## LuScNi2P2 (No. 31)
r2SCAN results
ΔHf: -1.2 eV atom⁻¹

## RbCd2Bi2 (No. 139)
PBEsol with the coupling to phonons results
linear specific heat coefficient: 8.66 mJ/(mol K²)